formula & space group & system & theory & remark & ⟨v$_{F}$⟩ [×10⁵ m/s] \\
\hline
Ni$_{4}$La$_{3}$Si$_{4}$ & Immm & r2SCAN-relaxed structure, a < b < c & r²SCAN+SOC & - & 3.40 \\
Pd$_{2}$LuGe & Pnma & structure relaxed with r2SCAN, axes chosen so that a > b > c & GGA-PBEsol & - & 3.94 \\
Sc5Pd4Si6 & Immm & r2SCAN structure, axes a < b < c & HSE & - & 4.57 \\
In$_{2}$IrLa & Cmcm & r²SCAN meta-GGA geometry, axes labelled b, c, a from longest to shortest & LAK & - & 5.55 \\
spinel Rh$_{2}$CuS$_{4}$ & - & cell and coordinates from the r²SCAN meta-GGA & r²SCAN+SOC & - & 1.76 \\
L21 GaPd$_{2}$Sc & - & cell and coordinates from the r²SCAN meta-GGA & HSE & the lattice has imaginary phonons at 295 K in one or more functionals & 8.28 \\
Nb$_{3}$Te$_{4}$ & P6$_{3}$/m & cell and coordinates from the r²SCAN meta-GGA & GGA-PBEsol & without dispersion, so weakly bound layers or chains may lie too far apart & 2.24 \\
PdYGe & Imm2 & r²SCAN meta-GGA geometry, axes labelled b, c, a from longest to shortest & r²SCAN & - & 4.94 \\
Cu$_{9}$Mg$_{2}$La & P6$_{3}$/mmc & cell and coordinates from the r²SCAN meta-GGA & LAK & - & 4.77 \\
L12 Ru$_{3}$Nb & - & cell and coordinates from the r²SCAN meta-GGA & GGA-PBEsol & - & 6.17 \\
Cu$_{4}$La$_{3}$P$_{4}$O$_{2}$ & I4/mmm & cell and coordinates from the r²SCAN meta-GGA & r²SCAN+SOC & - & 4.83 \\
NiPt$_{2}$Ge & Fmmm & r2SCAN-relaxed structure, a < b < c & r²SCAN & - & 2.85 \\